DFT results

oxygen–tin neutral-atom pair in isolation, lowest state found, φ defined by V(r) = (Z_1Z_2e²/4πε_0r)φ(r)
functional: scalar-relativistic r2SCAN
remark: not checked against measurements
Coulomb screening factor for atoms 0.2 Å apart: 0.260
Coulomb screening factor for atoms 0.25 Å apart: 0.201
Coulomb screening factor for atoms 0.3 Å apart: 0.158
Coulomb screening factor for atoms 0.35 Å apart: 0.128
Coulomb screening factor for atoms 0.4 Å apart: 0.105
Coulomb screening factor for atoms 0.45 Å apart: 0.0867

vanadium–rubidium neutral-atom pair in isolation, lowest state found, φ defined by V(r) = (Z_1Z_2e²/4πε_0r)φ(r)
functional: scalar-relativistic r2SCAN
remark: not checked against measurements
Coulomb screening factor for atoms 0.6 Å apart: 0.0408
Coulomb screening factor for atoms 0.7 Å apart: 0.0290
Coulomb screening factor for atoms 0.8 Å apart: 0.0206

an isolated pair of neutral Be and Fe atoms, lowest electronic state found, the interaction energy over the bare nuclei's repulsion
functional: scalar-relativistic r2SCAN
remark: not checked against measurements
Coulomb screening factor for atoms 0.35 Å apart: 0.144
Coulomb screening factor for atoms 0.4 Å apart: 0.117
Coulomb screening factor for atoms 0.45 Å apart: 0.0963
Coulomb screening factor for atoms 0.5 Å apart: 0.0801
Coulomb screening factor for atoms 0.6 Å apart: 0.0547
Coulomb screening factor for atoms 0.7 Å apart: 0.0362

helium–cadmium neutral-atom pair in isolation, lowest state found, φ defined by V(r) = (Z_1Z_2e²/4πε_0r)φ(r)
functional: scalar-relativistic r2SCAN
remark: not checked against measurements
Coulomb screening factor for atoms 0.7 Å apart: 0.0399
Coulomb screening factor for atoms 0.8 Å apart: 0.0294
Coulomb screening factor for atoms 0.9 Å apart: 0.0216
Coulomb screening factor for atoms 1 Å apart: 0.0159
Coulomb screening factor for atoms 1.1 Å apart: 0.0116
Coulomb screening factor for atoms 1.2 Å apart: 0.00862

neon–yttrium neutral-atom pair in isolation, lowest state found, φ defined by V(r) = (Z_1Z_2e²/4πε_0r)φ(r)
functional: scalar-relativistic r2SCAN
remark: not checked against measurements
Coulomb screening factor for atoms 0.5 Å apart: 0.0728
Coulomb screening factor for atoms 0.6 Å apart: 0.0504
Coulomb screening factor for atoms 0.7 Å apart: 0.0340
Coulomb screening factor for atoms 0.8 Å apart: 0.0233
Coulomb screening factor for atoms 0.9 Å apart: 0.0165
Coulomb screening factor for atoms 1 Å apart: 0.0121

palladium–tungsten neutral-atom pair in isolation, lowest state found, φ defined by V(r) = (Z_1Z_2e²/4πε_0r)φ(r)
functional: scalar-relativistic r2SCAN
remark: not checked against measurements; lacks spin-orbit coupling, which matters here
Coulomb screening factor for atoms 1.8 Å apart: 7.57e-05
Coulomb screening factor for atoms 2 Å apart: -4.76e-05
Coulomb screening factor for atoms 2.2 Å apart: -9.62e-05

rubidium–bismuth neutral-atom pair in isolation, lowest state found, φ defined by V(r) = (Z_1Z_2e²/4πε_0r)φ(r)
functional: scalar-relativistic r2SCAN
remark: not checked against measurements; lacks spin-orbit coupling, which matters here
Coulomb screening factor for atoms 1.1 Å apart: 0.00477
Coulomb screening factor for atoms 1.2 Å apart: 0.00354
Coulomb screening factor for atoms 1.3 Å apart: 0.00265
Coulomb screening factor for atoms 1.4 Å apart: 0.00199
Coulomb screening factor for atoms 1.5 Å apart: 0.00149
Coulomb screening factor for atoms 1.6 Å apart: 0.00112

silicon–zirconium neutral-atom pair in isolation, lowest state found, φ defined by V(r) = (Z_1Z_2e²/4πε_0r)φ(r)
functional: scalar-relativistic r2SCAN
remark: not checked against measurements; r2SCAN's free Zr atom has a configuration that isn't the lowest in CCSD(T)
Coulomb screening factor for atoms 1.5 Å apart: 0.00209
Coulomb screening factor for atoms 1.6 Å apart: 0.00127
Coulomb screening factor for atoms 1.8 Å apart: 0.000152
Coulomb screening factor for atoms 2 Å apart: -0.000442
Coulomb screening factor for atoms 2.2 Å apart: -0.000697

argon–indium neutral-atom pair in isolation, lowest state found, φ defined by V(r) = (Z_1Z_2e²/4πε_0r)φ(r)
functional: scalar-relativistic r2SCAN
remark: not checked against measurements
Coulomb screening factor for atoms 2 Å apart: 0.000589
Coulomb screening factor for atoms 2.2 Å apart: 0.000322
Coulomb screening factor for atoms 2.4 Å apart: 0.000174
Coulomb screening factor for atoms 2.6 Å apart: 9.01e-05
Coulomb screening factor for atoms 2.8 Å apart: 4.34e-05
Coulomb screening factor for atoms 3 Å apart: 1.79e-05

boron–cadmium neutral-atom pair in isolation, lowest state found, φ defined by V(r) = (Z_1Z_2e²/4πε_0r)φ(r)
functional: scalar-relativistic r2SCAN
remark: not checked against measurements
Coulomb screening factor for atoms 1.5 Å apart: 0.00206
Coulomb screening factor for atoms 1.6 Å apart: 0.00136
Coulomb screening factor for atoms 1.8 Å apart: 0.000412
Coulomb screening factor for atoms 2 Å apart: -0.000109
Coulomb screening factor for atoms 2.2 Å apart: -0.000342

selenium–thallium neutral-atom pair in isolation, lowest state found, φ defined by V(r) = (Z_1Z_2e²/4πε_0r)φ(r)
functional: scalar-relativistic r2SCAN
remark: not checked against measurements
Coulomb screening factor for atoms 0.35 Å apart: 0.0834
Coulomb screening factor for atoms 0.4 Å apart: 0.0658
Coulomb screening factor for atoms 0.45 Å apart: 0.0523
Coulomb screening factor for atoms 0.5 Å apart: 0.0414
Coulomb screening factor for atoms 0.6 Å apart: 0.0265
Coulomb screening factor for atoms 0.7 Å apart: 0.0179

vanadium–osmium neutral-atom pair in isolation, lowest state found, φ defined by V(r) = (Z_1Z_2e²/4πε_0r)φ(r)
functional: scalar-relativistic r2SCAN
remark: not checked against measurements; r2SCAN's free V atom has a configuration that isn't the lowest in CCSD(T); lacks spin-orbit coupling, which matters here
Coulomb screening factor for atoms 1.6 Å apart: -6.99e-05
Coulomb screening factor for atoms 1.8 Å apart: -0.000268

gallium–thallium neutral-atom pair in isolation, lowest state found, φ defined by V(r) = (Z_1Z_2e²/4πε_0r)φ(r)
functional: scalar-relativistic r2SCAN
remark: not checked against measurements
Coulomb screening factor for atoms 0.8 Å apart: 0.0119
Coulomb screening factor for atoms 0.9 Å apart: 0.00833
Coulomb screening factor for atoms 1 Å apart: 0.00585

an isolated pair of neutral Ne and Rb atoms, lowest electronic state found, the interaction energy over the bare nuclei's repulsion
functional: scalar-relativistic r2SCAN
remark: not checked against measurements
Coulomb screening factor for atoms 1.8 Å apart: 0.00127
Coulomb screening factor for atoms 2 Å apart: 0.000645
Coulomb screening factor for atoms 2.2 Å apart: 0.000320
Coulomb screening factor for atoms 2.4 Å apart: 0.000159
Coulomb screening factor for atoms 2.6 Å apart: 8.19e-05
Coulomb screening factor for atoms 2.8 Å apart: 4.58e-05

hydrogen–tantalum neutral-atom pair in isolation, lowest state found, φ defined by V(r) = (Z_1Z_2e²/4πε_0r)φ(r)
functional: scalar-relativistic r2SCAN
remark: not checked against measurements
Coulomb screening factor for atoms 0.3 Å apart: 0.140
Coulomb screening factor for atoms 0.35 Å apart: 0.112
Coulomb screening factor for atoms 0.4 Å apart: 0.0910

arsenic–indium neutral-atom pair in isolation, lowest state found, φ defined by V(r) = (Z_1Z_2e²/4πε_0r)φ(r)
functional: scalar-relativistic r2SCAN
remark: not checked against measurements
Coulomb screening factor for atoms 1.3 Å apart: 0.00249
Coulomb screening factor for atoms 1.4 Å apart: 0.00172
Coulomb screening factor for atoms 1.5 Å apart: 0.00117
Coulomb screening factor for atoms 1.6 Å apart: 0.000775
Coulomb screening factor for atoms 1.8 Å apart: 0.000285
Coulomb screening factor for atoms 2 Å apart: 4.26e-05

an isolated pair of neutral Co and Sr atoms, lowest electronic state found, the interaction energy over the bare nuclei's repulsion
functional: scalar-relativistic r2SCAN
remark: not checked against measurements; r2SCAN's free Co atom has a configuration that isn't the lowest in CCSD(T)
Coulomb screening factor for atoms 0.9 Å apart: 0.0104
Coulomb screening factor for atoms 1 Å apart: 0.00688
Coulomb screening factor for atoms 1.1 Å apart: 0.00456
Coulomb screening factor for atoms 1.2 Å apart: 0.00300
Coulomb screening factor for atoms 1.3 Å apart: 0.00192
Coulomb screening factor for atoms 1.4 Å apart: 0.00119

neutral Zn atom interacting with a second neutral Zn atom in vacuum, lowest state found, φ defined by V(r) = (Z_1Z_2e²/4πε_0r)φ(r)
functional: scalar-relativistic r2SCAN
remark: not checked against measurements
Coulomb screening factor for atoms 2 Å apart: 0.000211
Coulomb screening factor for atoms 2.2 Å apart: 9.14e-05
Coulomb screening factor for atoms 2.4 Å apart: 3.09e-05
Coulomb screening factor for atoms 2.6 Å apart: 1.67e-06
Coulomb screening factor for atoms 2.8 Å apart: -1.09e-05

carbon–strontium neutral-atom pair in isolation, lowest state found, φ defined by V(r) = (Z_1Z_2e²/4πε_0r)φ(r)
functional: scalar-relativistic r2SCAN
remark: not checked against measurements
Coulomb screening factor for atoms 1.5 Å apart: 0.00123
Coulomb screening factor for atoms 1.6 Å apart: 0.000585
Coulomb screening factor for atoms 1.8 Å apart: -0.000331
Coulomb screening factor for atoms 2 Å apart: -0.00107

iron–tantalum neutral-atom pair in isolation, lowest state found, φ defined by V(r) = (Z_1Z_2e²/4πε_0r)φ(r)
functional: scalar-relativistic r2SCAN
remark: not checked against measurements; lacks spin-orbit coupling, which matters here
Coulomb screening factor for atoms 1 Å apart: 0.00437
Coulomb screening factor for atoms 1.1 Å apart: 0.00274
Coulomb screening factor for atoms 1.2 Å apart: 0.00165
Coulomb screening factor for atoms 1.3 Å apart: 0.000933
Coulomb screening factor for atoms 1.4 Å apart: 0.000462
Coulomb screening factor for atoms 1.5 Å apart: 0.000167

an isolated pair of neutral B and P atoms, lowest electronic state found, the interaction energy over the bare nuclei's repulsion
functional: scalar-relativistic r2SCAN
remark: not checked against measurements
Coulomb screening factor for atoms 1.3 Å apart: 0.00158
Coulomb screening factor for atoms 1.4 Å apart: -0.00142
Coulomb screening factor for atoms 1.5 Å apart: -0.00354

hydrogen–krypton neutral-atom pair in isolation, lowest state found, φ defined by V(r) = (Z_1Z_2e²/4πε_0r)φ(r)
functional: scalar-relativistic r2SCAN
remark: not checked against measurements
Coulomb screening factor for atoms 0.05 Å apart: 0.672
Coulomb screening factor for atoms 0.07 Å apart: 0.590
Coulomb screening factor for atoms 0.1 Å apart: 0.495
Coulomb screening factor for atoms 0.125 Å apart: 0.432
Coulomb screening factor for atoms 0.15 Å apart: 0.377
Coulomb screening factor for atoms 0.2 Å apart: 0.289

scandium–tungsten neutral-atom pair in isolation, lowest state found, φ defined by V(r) = (Z_1Z_2e²/4πε_0r)φ(r)
functional: scalar-relativistic r2SCAN
remark: not checked against measurements
Coulomb screening factor for atoms 0.3 Å apart: 0.118
Coulomb screening factor for atoms 0.35 Å apart: 0.0916
Coulomb screening factor for atoms 0.4 Å apart: 0.0717
Coulomb screening factor for atoms 0.45 Å apart: 0.0563
Coulomb screening factor for atoms 0.5 Å apart: 0.0448
Coulomb screening factor for atoms 0.6 Å apart: 0.0295

an isolated pair of neutral Ge and Lu atoms, lowest electronic state found, the interaction energy over the bare nuclei's repulsion
functional: scalar-relativistic r2SCAN
remark: not checked against measurements
Coulomb screening factor for atoms 2.4 Å apart: -0.000166